## alpha-quartz GeO2, substitutional Hf on the Ge site, charge +1, spin 1/2, about C1 symmetry, nucleus: O with 1 Ge at 1.74 Å and 1 Hf at 1.90 Å, 3.05 Å from the atom with the most spin
r2SCAN on HSE06 geometries results
quadrupolar coupling constant χ of oxygen-17: -4.01 MHz
Voronoi spin population of the atom: 0.081 electrons

## ferroelectric orthorhombic HfO2, pair made of substitutional Ti on the Hf site and substitutional Si on the Hf site, charge -3, spin 3/2, about C1 symmetry, nucleus: O with 1 Si at 1.67 Å, 1 Hf at 2.11 Å and 1 Ti at 2.20 Å, 2.2 Å from the atom with the most spin
HSE06 hybrid DFT results
remark: a state with opposed spins is lower; the ground state is unsure; the electron may be partly the host's own; the sign means little, as η is near 1
quadrupolar coupling constant χ of oxygen-17: -2.95 MHz
EFG asymmetry parameter η: 0.93

## sapphire (Al2O3), pair made of substitutional Zr on the Al site and substitutional Ge on the Al site, charge -1, spin 1/2, about C3 symmetry, nucleus: O with 3 Al at 1.82 to 1.92 Å and 1 Ge at 2.00 Å, 2.0 Å from the atom with the most spin, mean of 3 alike
r2SCAN on HSE06 geometries results
quadrupolar coupling constant χ of oxygen-17: -1.79 MHz
Voronoi spin population of the atom: 0.068 electrons

## hafnon (HfSiO4), pair made of substitutional Ti on the Hf site and substitutional P on the Si site, charge -2, spin 1/2, about C1 symmetry, nucleus: O with 1 Si at 1.62 Å, 1 Ti at 2.05 Å and 1 Hf at 2.21 Å, 2.05 Å from the atom with the most spin
r2SCAN on HSE06 geometries results
remark: the sign means little, as η is near 1
quadrupolar coupling constant χ of oxygen-17: 2.31 MHz